1. LiVO3 [C2/m]: DD-r2SCANH offset of the lowest direct gap above the band gap computed with DD-r²SCANH 0.12 eV
2. Sr2BiTaO6 [P21, monoclinic]: DD-r2SCANH with spin-orbit coupling offset of the lowest direct gap above the band gap computed with DD-r²SCANH 0.10 eV
3. SrHBr [P4/nmm]: DD-r2SCANH with spin-orbit coupling offset of the lowest direct gap above the band gap computed with DD-r²SCANH 0.00 eV
4. RbNaTa2O6 [Amm2]: DD-r2SCANH with spin-orbit coupling offset of the lowest direct gap above the band gap computed with DD-r²SCANH 0.33 eV
5. LiSrN [P42/mmc]: DD-r2SCANH with spin-orbit coupling offset of the lowest direct gap above the band gap computed with DD-r²SCANH 0.61 eV
6. Li6Zr4S11 [P-1, triclinic]: DD-r2SCANH with spin-orbit coupling offset of the lowest direct gap above the band gap computed with DD-r²SCANH 0.36 eV
7. CuZn2GaS4 [I-4, tetragonal]: DD-r2SCANH with spin-orbit coupling offset of the lowest direct gap above the band gap computed with DD-r²SCANH 0.00 eV
8. Ca3La2YO3(BO3)3 [P1, triclinic]: DD-r2SCANH with spin-orbit coupling offset of the lowest direct gap above the band gap computed with DD-r²SCANH 0.00 eV
9. T2-MgAl2C2 [P-3m1, trigonal]: DD-r2SCANH offset of the lowest direct gap above the band gap computed with DD-r²SCANH 1.33 eV
10. Na3BP2 [R-3c, rhombohedral]: DD-r2SCANH offset of the lowest direct gap above the band gap computed with DD-r²SCANH 0.24 eV
11. rubidium tellurate (Rb2TeO4) [Fd-3m, cubic]: DD-r2SCANH with spin-orbit coupling offset of the lowest direct gap above the band gap computed with DD-r²SCANH 0.19 eV
12. stannous monofluorophosphate (SnPO3F) [P1, triclinic]: DD-r2SCANH with spin-orbit coupling offset of the lowest direct gap above the band gap computed with DD-r²SCANH 0.00 eV
13. BaTiB2O6 [Cm, monoclinic]: DD-r2SCANH with spin-orbit coupling offset of the lowest direct gap above the band gap computed with DD-r²SCANH 0.30 eV
14. Ba2GeI6 [P31m, trigonal]: DD-r2SCANH with spin-orbit coupling offset of the lowest direct gap above the band gap computed with DD-r²SCANH 0.35 eV
15. Na2MgF4 [I4/mmm, tetragonal]: DD-r2SCANH offset of the lowest direct gap above the band gap computed with DD-r²SCANH 0.17 eV
16. rhombohedral perovskite lanthanum gallium oxide: DD-r2SCANH with spin-orbit coupling offset of the lowest direct gap above the band gap computed with DD-r²SCANH 0.12 eV